scalar-relativistic r²SCAN predicts that the C–W pair (neutral atoms, isolated) (lowest electronic state found, classical scattering, repulsive part of the potential, C projectile on a stationary W target, lab-frame energy) (remark: not checked against measurements) has a nuclear stopping cross-section Sn(E) at E = 107 eV of 31.6 eV Å², a nuclear stopping cross-section Sn(E) at E = 320 eV of 57.9 eV Å², a nuclear stopping cross-section Sn(E) at E = 1065 eV of 96.6 eV Å² and a nuclear stopping cross-section Sn(E) at E = 3196 eV of 136 eV Å².
rev-vdW-DF2 gives CH3 adsorbed on the Mo(110) surface precovered with 12.5 × 10^14 C atoms/cm² (lateral cell area: 1.12 nm²) (remark: the surface itself rearranges; the layer rearranges into a lower form than its reference; an adsorbed state may be short-lived; may include a further rebuilding of the surface) a q_ads (Bader) of -0.48 e, an adsorption-induced work function shift Δφ of 0.06 eV and a harmonic ν_max of the adsorbate of 2963 1/cm.
rev-vdW-DF2//r²SCAN+rVV10 gives the reaction C3H9Si* + H2 → C3H10Si + H* at a full inhibitor layer of (dimethylamino)trimethylsilane (bound by SiMe3(NMe2) + H* → SiC3H9* + C2H7N; 2.0 per nm²) on OH- and NH-terminated β-Si3N4(0001) (6.0 OH/nm², 6.0 NH/nm²) (slab cell with a surface area of 1.50 nm²) (remark: r2SCAN+rVV10 missed its lab check on layers' densities and losses; the slab has a lower form) a barrier height measured from the adsorbed state of 2.55 eV, a ΔETS (vs. separated reactants) of 2.52 eV, a ΔE, separated reactants → adsorbed products of 0.97 eV, an E(separated products) − E(separated reactants) of 1.36 eV and a gaseous product desorption energy of 0.39 eV.
rev-vdW-DF2 on r²SCAN+rVV10 geometries gives the reaction Si-N + HCl → Si-Cl + H-N of one molecule with one Si-N bond in hydrogenated amorphous silicon carbon nitride (SiCN:H) with 39 at.% H (model composition Si36N22C28H54) (one site selected as typical, initial bond length 1.77 Å, attacked Si linked to 1 N and 3 C, leaving-group N to 3 Si at 113° and 119° to the bond being broken) (remark: the same calculation in r2SCAN+rVV10 missed its lab check on reaction energies; the glass is a bond-switching model) an energy change on reaction, starting from the free gas and the gas-free glass (negative when favoured) of 0.69 eV.